Relaxed structures from a DFT study of one impact of a neutral 5 eV Cl atom on a rearranged form of bare β-Si3N4(0001); incident along the normal, aimed at a point 0.1 Å from the highest Si atom, on a line that passes 0.10 Å from Si 0.6 Å below the top and 1.66 Å from N at the top

They can include metastable forms, forms that only their symmetry keeps from distorting, and reference structures, such as a clean host or a free molecule. Many lattices were held, and may come from another functional. Learned potentials proposed many of the starting structures, and made any amorphous part.

A slab after an impact (1 Cl, 18 H, 60 N and 45 Si atoms, net moment 1 μB), relaxed in r2SCAN with the first 60 atoms held:
124
Lattice="-6.5791 11.3953 0 -13.1581 0 0 0 0 21.5" pbc="T T F"
H -2.251 0.976 2
H -6.299 1.361 2
H -11.187 1.461 2
H -8.83 4.775 2
H -12.878 5.159 2
H -4.608 5.26 2
H -15.409 8.573 2
H -6.299 8.957 2
H -11.187 9.058 2
H -8.612 1.866 2.36
H -13.816 2.727 2.36
H -3.89 3.005 2.359
H -15.191 5.664 2.36
H -7.236 6.525 2.36
H -10.469 6.803 2.359
H -8.612 9.463 2.36
H -13.816 10.323 2.36
H -17.048 10.602 2.359
N -4.386 0 3.197
Si -2.672 0.212 3.197
Si -5.427 1.379 3.197
Si -11.638 2.207 3.197
N -13.362 2.392 3.197
N -8.549 2.426 3.197
N -4.406 2.779 3.197
N -10.965 3.798 3.197
Si -9.251 4.011 3.197
Si -12.006 5.177 3.197
Si -5.059 6.006 3.197
N -15.128 6.225 3.197
N -6.782 6.191 3.197
N -10.985 6.577 3.197
N -4.386 7.597 3.197
Si -15.83 7.809 3.197
Si -5.427 8.975 3.197
Si -11.638 9.804 3.197
N -13.362 9.989 3.197
N -8.549 10.023 3.197
N -17.564 10.375 3.197
N -8.772 0 4.649
N -2.173 1.02 4.649
N -11.188 1.372 4.649
N -6.376 1.406 4.649
Si -8.099 1.591 4.649
Si -14.31 2.42 4.649
Si -3.908 3.586 4.649
N -2.193 3.799 4.649
N -8.752 4.818 4.649
N -12.955 5.205 4.649
N -4.609 5.171 4.649
Si -14.678 5.389 4.649
Si -7.731 6.218 4.649
Si -10.487 7.384 4.649
N -8.772 7.597 4.649
N -15.331 8.617 4.649
N -11.188 8.969 4.649
N -6.376 9.003 4.649
Si -8.099 9.188 4.649
Si -14.31 10.017 4.649
Si -17.066 11.183 4.649
Si -11.925 5.109 6.038
Si -2.658 0.199 6.068
Si -5.345 1.304 6.067
Si -11.712 2.175 6.116
N -13.402 2.491 6.103
N -4.375 2.756 6.093
N -10.919 3.71 6.101
Si -9.225 4.014 6.11
Si -5.134 5.975 6.112
N -15.021 6.252 6.135
N -6.835 6.272 6.108
N -10.948 6.556 6.099
N -4.354 7.51 6.084
Si -15.831 7.81 6.065
Si -5.35 8.916 6.069
Si -11.715 9.766 6.12
N -8.418 10.04 6.15
N -13.404 10.084 6.108
N -17.537 10.368 6.104
N -10.922 11.292 6.094
N -8.415 2.454 6.153
N -2.389 1.295 7.323
N -15.55 8.901 7.322
N -8.988 5.079 7.43
N -11.546 1.209 7.515
N -4.92 5.005 7.493
N -11.543 8.779 7.517
N -6.149 1.118 7.627
Si -14.359 2.52 7.566
Si -3.864 3.66 7.559
N -12.783 4.941 7.56
Si -14.442 5.527 7.623
Si -7.774 6.313 7.584
Si -10.443 7.453 7.575
N -6.156 8.725 7.627
Si -14.362 10.131 7.57
Si -17.036 11.275 7.581
Si -7.812 1.74 7.657
Si -7.824 9.316 7.652
N -8.734 0.209 7.799
N -15.31 3.993 7.784
N -8.733 7.792 7.801
Si -12.742 0.4 8.61
Si -6.121 4.209 8.583
Si -12.748 7.991 8.605
N -7.587 3.075 8.725
Si -11.564 5.192 8.74
N -14.223 6.852 8.72
N -7.637 10.656 8.731
Si -4.898 1.397 8.843
Si -18.064 8.993 8.847
Si -2.174 0.594 8.898
Si -15.333 8.196 8.894
N -13.817 1.706 9.043
N -4.791 3.084 8.958
N -7.138 5.538 8.999
N -11.399 6.851 8.981
N -13.816 9.297 9.041
N -17.98 10.684 8.977
Si -8.669 4.404 9.105
N -10.434 4.067 9.213
N -3.736 0.467 9.507
N -16.892 8.077 9.507
Cl -8.807 4.56 11.251
